Calculated properties

| compound | space group | case | theory | remark | result |
|---|---|---|---|---|---|
| GaAs | - | C in an interstitial position (Cᵢ), charge +1, C2v symmetry, local vibrational mode: the highest of 2, mainly a stretch of Ga-C | RPBE at r2SCAN's lattice | - | harmonic frequency calculated in the 64-atom host supercell with one k-point 730 cm⁻¹ |
| amorphous InGaZnO4 (cooled at 3 K/ps) | - | O atom (bonded to 2 In and 1 Zn; 1.54 Å from the defect) at interstitial H (charge -1; as a hydroxyl; nearest metals Ga at 2.3 Å, Zn at 2.4 Å, Zn at 2.5 Å, Zn at 2.6 Å and In at 2.6 Å) | LAK on r2SCAN geometries | such values missed their lab check; a learned potential made the glass; it may ionize in a larger cell; metals trap two of the electrons, and in HSE06 such forms are almost never as stable as charge +1 | NQCC C_Q for ¹⁷O 3.28 MHz |
| vapor-phase conversion of Ru(CO)₃ into RuHBr(CO)₃ via HBr oxidative addition | - | - | ωB97X-D3(BJ) | - | reaction entropy change ΔS at 298 K and a pressure of 1 bar -150.3 J/(mol K); zero-point energy correction to the reaction enthalpy 11.3 kJ/mol |
| 2H-MoTe₂ | - | N in an interstitial position (Nᵢ) | r2SCAN+rVV10 | - | distance between N and its nearest neighbor Mo in the -1 charge state 2.03 Å |
| rock-salt PbSe | - | Pb-site Cd (Cd(Pb)), growth conditions chosen to minimise the dopant's formation energy, chemical potentials of -0.12 eV (Cd) and 0 eV (Pb) referenced to the elements | r2SCAN+rVV10 with HSE06 band edges | not checked against measurements | energy of formation for net charge 0 with the electron chemical potential at the VBM 0.30 eV; defect formation energy E^f for a mid-gap Fermi level 0.30 eV |
| the reaction CH3C(CH3)NCHCH2* → CH3C(CH3)NCHCH* + H* on Al-terminated Ni2Al3(10-11) | - | - | r2SCAN+rVV10//rev-vdW-DF2 | not checked against measurements | ΔE_rxn (species adsorbed separately) 0.34 eV |
| molybdenite (MoS₂) | P6₃/mmc, #194 | S-site O next to Mo-site Ta (O(S)–Ta(Mo)), 2H polytype, at the measured lattice, charge -1, atom: Mo with 1 O at 2.08 Å and 5 S at 2.39 to 2.42 Å, 2.1 Å from the defect | HSE06 ΔSCF on r2SCAN geometries | such values missed their lab check, which had only other elements | Mo 3d core-level binding energy shift from the defect-free crystal -0.29 eV |
| single zirconium atom adsorbed on the Si-terminated (110) facet of ZrSi₂ in the C49 structure | - | topmost atoms moved to the most favorable positions found, as-cut periodicity retained | PBEsol | the same calculation in r2SCAN missed its lab check on pure metals' adatoms; its lowest form is Si vacancy plus Zr on Si's site plus 2 × Si adatom; a lower path may exist; this form of the face wouldn't be stable in equilibrium | Em (∥ [001]) 1.36 eV; activation energy Q for [001] diffusion, formation plus migration, at exact stoichiometry and 300 °C 2.20 eV; transition-state energy relative to the unreconstructed defect for migration along [001] 0.30 eV; Em (⊥ [001]) 2.98 eV; activation energy for diffusion perpendicular to [001] (formation + migration), stoichiometric crystal at 300 °C 3.81 eV; ETS − E(lowest metastable state) on the migration path across [001] 1.92 eV |